DFT results

Crystal & Symmetry & System & Functional & Remark & Conduction band minimum below the vacuum level [eV] \\
\hline
Ag2ZnGeS4(110) surface & Pmn2_1 & slab thickness = 10.2 Å & GGA-PBEsol & - & 4.14 \\
Sn2HfSiO6 & R3 & nanosheet, 1-layer-thick film & HSE & - & 1.46 \\
K2GeF6(110) surface & Fm-3m & slab thickness = 8.7 Å & GGA-PBEsol & - & 2.45 \\
Sr2SeBr2 & R-3m & sheet, 2 layers & r2SCAN+D3(BJ) & - & 3.10 \\
Cs2PbF6(11-20) surface & P-3m1 & slab thickness = 6.4 Å & GGA-PBEsol & - & 4.12 \\
Pb2HgS3(100) surface & C2/m & slab thickness = 12.0 Å & HSE & - & 3.15 \\
MgHg2SSe2 & Cmc21 & (100) surface, 12.7 Å film & r²SCAN & - & 4.61 \\
MgSeO3(100) surface & Pnma & slab thickness = 11.8 Å & GGA-PBEsol & - & 3.47 \\
BaO3(010) surface & Aea2 & slab thickness = 7.1 Å & r2SCAN+D3(BJ) & - & 1.38 \\
CdHfF6 & - & (001)-oriented film, approx. thickness 8 Å, H instead of the outermost F & optPBE-vdW & - & 4.70 \\
MgS2(11-20) surface & R-3m & slab thickness = 5.9 Å & GGA-PBEsol & - & 3.72 \\
V2Pt3S3Se7 & Cm & nanosheet, 2-layer & r2SCAN+D3(BJ)-ATM & doubtful & 5.12 \\
SrHgPb(11-20) surface & P6_3mc & slab thickness = 5.0 Å & r²SCAN & - & 3.08 \\
BiAlO3 & - & (001)-oriented film, slab thickness of about 10 Å, indexed in the ordered cell, Bi atoms nearest the surface replaced with Y & LDA & - & 3.04 \\
Na4GaI5(010) surface & C2/m & slab thickness = 9.1 Å & N12 & - & 1.94 \\
VOBr2 & Immm & sheet, 2 layers & HSE06+D3(BJ) & doubtful: this k-mesh is coarse for a metal & 6.14 \\
Li2PbO3 & - & (010)-oriented film, approx. thickness 14 Å, Zr instead of the outermost Pb & HISS+SOC & - & 4.53 \\
WSTe & - & nanosheet & TM & - & 3.79 \\
PdZnF6(11-20) surface & R-3 & slab thickness = 10.0 Å & HISS & - & 7.52 \\
Sb2S3 & P2_1/c & nanosheet, 2-layer & r2SCAN+rVV10+SOC & - & 3.85 \\
Re2SSeTe2 & P-1 & nanosheet, 3-layer & LDA & - & 4.32 \\
W2SeTe3 & Cm & sheet, 3 layers & HSEsol & doubtful & 3.49 \\
InGaZnO4(11-20) surface & R3m & slab thickness = 8.3 Å & HSE06+D3(BJ) & - & 4.16 \\
RuSe2 & C2/m & sheet, 2 layers & rMS-RPBEl & - & 4.12 \\